Computed values

Task: estimate the r2SCAN result for antipolar orthorhombic (Pbca) HfO2 doped with 6.25 cat.% Te (unstressed, disorder represented by a single Hf30Te2O64 quasirandom cell) (remark: not checked against measurements).
Answer: min(apc, bpc, cpc) 5.027 Å, intermediate edge length of the pseudocubic cell 5.084 Å and longest cell edge in the pseudocubic setting 5.246 Å

Task: estimate the r2SCAN+rVV10 result for one N2 molecule in SiN:H (amorphous, H content 20 at.%, model Si44N62H26) (diffusion bottleneck in a single cell, Si9N9 ring, centred 1.68 Å from the closest atom of the pristine glass, closest contact N···H at 2.06 Å) (remark: not checked against measurements; the glass is a bond-switching model; for the intact gas, which may also react with the glass).
Answer: overall permeation barrier along the optimal minimum-energy path (MEP) through the glass, referenced to the isolated gas species 1.18 eV, migration barrier from the lowest-energy site to the highest saddle point on the most favorable path through the glass 1.57 eV and ZPE-corrected minus uncorrected permeation barrier 0.05 eV